Simulation summary

We ran r2SCAN on r2SCAN+rVV10 geometries on an F atom (bonded to Si, and to Hf of the surface) of intact adsorbed SiMe3F on hydroxylated monoclinic HfO2(-111) surface (2.3 terminal OH/nm², 2.3 bridging OH/nm²) (surface coverage 0.76 nm⁻²) (remark: at best metastable, as a reacted form is lower) and found that its F Bader charge (ground state) is -0.86 e, its final-state Bader charge of F, including the core-hole charge is -0.07 e and its screening electrons gained by the adsorbate with the core hole (Bader count, which overstates charge transfer) is 0.10.